| crystal | system | functional | remark | result |
|---|---|---|---|---|
| ZnTe (space group F-43m) doped with 2.8×10²⁰ cm⁻³ As occupying 1.56% of the Te sublattice | non-SOC calculation, ordered array of charge-neutral dopants, undoped r2SCAN+rVV10 cell parameters | TASK on r2SCAN geometries | not checked against measurements | VBM energy of the doped crystal relative to the pristine VBM, after alignment at the host cores 0.052 eV; VBM spectral weight 94 %; As-projected weight of the valence-band edge 3.4 %; CBM shift upon doping, with host-core alignment 0.009 eV; Bloch character retained by the conduction band edge 99 %; As character of the CBM 0.8 % |
| Cs adatom on free-standing single-layer hexagonal BN with an SW defect | adatom site after deposition from below | r2SCAN+rVV10 | this method missed its lab check; the atom heals the defect | height above the mid-plane of the sheet -3.41 Å |